Calculated properties

| Formula | Case | Method | Remark | Result |
|---|---|---|---|---|
| a-HfO2 with OH coverage of 6.7 nm⁻² | Hf atom (in Cl2Hf; bonded to 2 Cl, and to 4 O of the surface) of the adsorbed product of the step O-H* + O-HfCl3* → (O)2HfCl2* + HCl (earlier: HfCl4 binds at O-H and loses Cl as HCl), coverage 0.84 per nm² | r2SCAN+rVV10 | one small patch, and a learned potential made the glass; the product may have lower forms | d_min(Hf–Cl) 2.42 Å; d_max(Hf–Cl) 2.57 Å; shortest Hf–O bond length to the surface 1.94 Å; distance from Hf to the farthest surface O atom bonded to it 2.24 Å; vertical distance above the highest heavy atom of the adsorbate-free surface -0.9 Å |
| unpassivated AlN(10-10) surface | etch step (*F)(*NH)AlF2 → the surface without it + AlF3(g) (AlF3 leaving; once the site has reacted with 3 HF), 0.93 nm² cell | r2SCAN+rVV10 | not checked against measurements; the initial surface has a lower form | reaction energy for infinitely separated products 2.93 eV |
| clean Cu(100) | Ti atom (in C6H18N3Ti; bonded to 3 N, and to 3 Cu of the surface) of the adsorbed product of the step Ti(NMe2)4 → Ti(NMe2)3* + NMe2*, coverage 0.99 per nm² | PBEsol ΔSCF on r2SCAN+rVV10 geometries | not checked against measurements; the product may have lower forms; less sure for a transition metal in a compound | core-level Ti 2p3/2 binding-energy shift (relative to Ti bonded to 4 N in gaseous Ti(NMe2)4, after adding the adsorbate-free surface's work function) -0.62 eV |
| exchange reaction RuOF4(g) + BCl3(g) → RuOClF3(g) + BCl2F(g) | - | ωB97X-D3(BJ) | - | newly formed Ru–Cl bond distance in product 1 2.20 Å; first-product Mayer bond order for the newly created Ru–Cl bond 1.06; first product's Hirshfeld charge on ruthenium 0.91 e; length of the new boron–fluorine bond in the second reaction product 1.32 Å; MBO of the newly formed B–F bond in product 2 1.27; Hirshfeld partial charge q(B) in the second product 0.25 e |
| gaseous Si(iBu)F3 | name: trifluoro(isobutyl)silane | binary-encounter-Bethe (BEB) theory on G0W0 levels//ωB97X-D3(BJ) | not checked against measurements | electron-impact TICS at 12 eV 0.0120 Å²; electron-impact TICS at 15 eV 0.867 Å²; electron-impact TICS at 20 eV 3.91 Å²; electron-impact TICS at 30 eV 9.44 Å²; electron-impact TICS at 50 eV 14.6 Å²; electron-impact TICS at 70 eV 16.2 Å² |
| Mo at the Σ9 (114)[1-10] symmetric tilt grain boundary in fcc Ir | substituting for Ir, 3.19 solute atoms per nm² | r2SCAN + Landauer transport | this method missed its lab check on pure metals' clean boundaries; a lower structure may exist; may not be converged | RA_doped − RA_clean 0.148 fΩ m²; resistance-area product 0.698 fΩ m²; average probability of electron reflection 58.9 %; area-normalized Landauer conductance 0.8433 ×10¹⁵ S/m² |
| gas-phase ion-pair formation e⁻ + La(NH2)(NMe2)2 → La(NH2)(NMe2)⁺ + NMe2⁻ + e⁻ | - | ωB97M-V//ωB97X-D3(BJ) | not checked against measurements | thermodynamic threshold energy at 0 K 7.67 eV |
| clean Mo(110) | band of the bend of CH bonded to two C and two Mo (mixed with the C-C stretch of CH bonded to two C and two Mo; C-C stretch of CH bonded to two C and Mo; the 2nd highest in wavenumber of 7 such; one mode per cell) at the reacting site before the step C5H5* → C5H4* + H* (earlier: Cp is adsorbed alone), 1.1 nm² cell | r2SCAN+rVV10 | - | participation of the named motion in the band 52 % |